{"compound": "LaTi2Ir2", "space_group": "Fmmm", "method": "PET-OMat-S (machine-learned potential)", "atomic volume [Å³ per atom]": 20.2}
{"compound": "Pb2HfZrO6", "space_group": "P1", "system": "at 3 GPa", "method": "r2SCAN", "remark": "without LO-TO splitting", "ω_max(Γ) [cm^-1]": 799}
{"compound": "BaPd2Zn", "space_group": "R-3m, no. 166", "method": "SevenNet-l3i5 (machine-learned potential)", "atomic volume [Å³ per atom]": 24.4}
{"compound": "Bi2O7Si2", "space_group": "C2/m, no. 12", "system": "at 6 GPa", "method": "HSE06", "theoretical band gap [eV]": 3.74}
{"compound": "BaPb3S4", "space_group": "Cmmm", "method": "PBEsol", "incompressibility [GPa]": 56}
{"compound": "NaRbS2Zn", "space_group": "C2/c, no. 15", "method": "PBEsol", "effective mass of electrons [m_e]": 0.26}
{"compound": "GaAl4N5", "space_group": "R3m", "method": "PET-OMAD-S+D3(BJ) (machine-learned potential)", "incompressibility [GPa]": 199}
{"compound": "NaSbO2", "space_group": "C2/c", "method": "PET-OMat-S (machine-learned potential)", "atomic volume [Å³ per atom]": 16.0}
{"compound": "BaBi2O4", "space_group": "C2/m, no. 12", "system": "+1.2% biaxial strain in the (100) plane", "method": "r²SCAN+D3(BJ)-ATM", "atomic volume [Å³ per atom]": 19.7}
{"compound": "CN2TiW2", "space_group": "P3m1, no. 156", "method": "r2SCAN", "remark": "without LO-TO splitting", "ω_max(Γ) [cm^-1]": 731}
{"compound": "In2NP", "space_group": "P3m1", "method": "vdW-DF3-opt2", "theoretical band gap [eV]": 0.00}
{"compound": "Ge2LaSc", "space_group": "Amm2, no. 38", "method": "MS-B86bl", "density of electronic states g(E) within roughly 0.2 eV on either side of the Fermi level [states/eV per atom]": 0.726, "Fermi velocity averaged over the Fermi surface [10⁵ m/s]": 3.057}
{"compound": "NaLiRb2S2", "space_group": "C2", "method": "PBEsol+D3(BJ)", "remark": "doubtful: it includes the strain energy of another functional's geometry", "formation energy per atom [eV/atom]": -1.07}
{"compound": "CGe13", "space_group": "I-4m2, no. 119", "system": "-1% biaxial strain in the (001) plane", "method": "r2SCAN", "unit-cell parameter a [Å]": 3.866, "c [Å]": 39.04, "crystal density [g/cc]": 5.444, "mean distance to the closest neighbouring atom [Å]": 2.369, "shortest C–neighbor distance in the first coordination shell [Å]": 2.194, "distance from C to its farthest first-shell neighbor [Å]": 2.194}
{"compound": "FePb3SeTe3", "space_group": "R3m, no. 160", "method": "r2SCAN", "remark": "not the ground state", "magnetization M [μB/atom]": 0.50}
{"compound": "CaPtSi3", "space_group": "I4mm, no. 107", "method": "HSE06", "remark": "doubtful: it includes the strain energy of another functional's geometry", "formation energy per atom [eV/atom]": -0.68}
{"compound": "Mn2W", "space_group": "I4/mmm, no. 139", "method": "PBEsol", "remark": "doubtful: it relaxed to a cell whose proportions differ from the given one's by over 8%", "density of electronic states g(E) within roughly 0.4 eV on either side of the Fermi level [states/eV per atom]": 1.444, "degree of spin polarisation around EF [%]": 57.37, "ω_max(Γ) of the simulation cell [cm^-1]": 234.6, "highest spin moment of any atom [μ_B]": 1.277}
{"compound": "AlBaGaPo4", "space_group": "I222, no. 23", "method": "PBEsol", "ω_max(Γ) of the simulation cell [cm^-1]": 279.6, "ΔH_mix relative to BaAl2Po4 (I422) and BaGa2Po4 (I422) [meV per atom]": 1.573}
{"compound": "C2GeSi", "space_group": "R3m, no. 160", "system": "+0.5% uniaxial strain along [0001]", "method": "SOGGA11", "strain energy [meV per atom]": 0.374, "uniaxial stress (tension positive) [GPa]": 2.201}
{"compound": "CsGeI6Sb", "space_group": "P312, no. 149", "system": "at 4 GPa", "method": "r2SCAN", "frequency of the lowest Γ-point optical mode (negative values denote imaginary frequencies) [cm^-1]": -31.99}
{"compound": "RuSi2", "space_group": "Fm-3m", "method": "PBEsol+SOC", "density of electronic states g(E) within roughly 0.2 eV on either side of the Fermi level [states/eV per atom]": 0.736}
{"compound": "AuInSSe", "space_group": "I212121, no. 24", "method": "HSE06", "remark": "doubtful: this method may have relaxed the cell to another structure than the given one", "formation energy per atom [eV/atom]": -0.38}
{"compound": "CHf3N", "space_group": "R3m, no. 160", "method": "LDA", "density of electronic states g(E) within roughly 0.2 eV on either side of the Fermi level [states/eV per atom]": 0.631}
{"compound": "InAlSn2", "space_group": "P4/mmm", "method": "SCAN", "atomic volume [Å³ per atom]": 24.7}
{"compound": "Al2AuNb", "space_group": "P4/mmm, no. 123", "system": "+2% biaxial strain in the (100) plane, other dimensions held", "method": "r2SCAN", "density of electronic states g(E) within roughly 0.2 eV on either side of the Fermi level [states/eV per atom]": 0.310, "Fermi velocity averaged over the Fermi surface [10⁵ m/s]": 5.128, "strain energy [meV per atom]": 13.09, "average in-plane stress (tensile positive) [GPa]": 6.201}
{"compound": "Ge6SiSn", "space_group": "P3m1, no. 156", "method": "PBEsol", "theoretical band gap [eV]": 0.00}
{"compound": "GeSbScSe", "space_group": "P3m1, no. 156", "method": "HSE06+D3(BJ)", "formation energy per atom [eV/atom]": -0.63}
{"compound": "Al3SnTa2", "space_group": "Fmmm, no. 69", "method": "r2SCAN", "formation energy per atom [eV/atom]": 0.02}
{"compound": "AlSc2Hf", "space_group": "P4/mmm", "method": "r2SCAN", "basal-plane ρe-ph at 300 K [micro-ohm cm]": 37.42, "c-axis ρe-ph at 300 K [micro-ohm cm]": 67.42, "e-ph coupling constant": 0.490, "electronic mean free path at T = 300 K [nm]": 3.409}
{"compound": "AlGa2PSb2", "space_group": "P3m1, no. 156", "system": "-2% biaxial strain in the (10-10) plane", "method": "HISS", "strain energy [meV per atom]": 9.670, "average in-plane stress (tensile positive) [GPa]": -3.084}
{"compound": "Be4Cd2S5Se", "space_group": "R3m, no. 160", "method": "PBE0", "elastic stiffness c33 [GPa]": 187.3, "elastic stiffness c44 [GPa]": 31.95, "Voigt-Reuss-Hill Poisson ratio ν_VRH": 0.284, "longitudinal acoustic velocity (polycrystalline average) [km/s]": 5.762, "speed of sound (shear waves, polycrystal) [km/s]": 3.164, "ΘD (elastic) [K]": 399.8}
{"compound": "AlRu2Sc3", "space_group": "P4/mmm, no. 123", "method": "PBEsol+SOC", "remark": "doubtful: it includes the strain energy of another functional's geometry", "formation energy per atom [eV/atom]": -0.54}